Computed values

Ge2 Nd1 Rh2(103) in I4/mmm, top layer Rh, then Ge; DFT (r2SCAN); outer atoms move out from slab middle (Rh): -0.37 Å
chalcopyrite magnesium germanium phosphide, P_Ge center, defect formation energy minimized over growth conditions; r2SCAN with HSE06 band edges; formation energy with Fermi level at valence band top (charge +1): -0.10 eV; formation energy with Fermi level at valence band top (charge 0): 1.65 eV; formation energy with Fermi level at valence band top (charge -1): 3.56 eV
Ca3 Ga5(100) in Cmcm, top layer Ca3 Ga5, then Ca3 Ga5; DFT (r2SCAN); outer atoms move out from slab middle (Ca): 0.08 Å
InGaZnO4 (IGZO) in P2/m, (Hf_In–V_Zn) defect complex, ordered arrangement of the alloy atoms; hybrid DFT (HSE06) (remark: the host may rearrange around v_Zn(0)); binding energy (positive if they attract) (between neutral defects): 2.44 eV